BeTe<sub>4</sub>Zn<sub>3</sub> (P6<sub>3</sub>mc, No. 186) was studied in r2SCAN+rVV10, where its bulk modulus equals 54 GPa.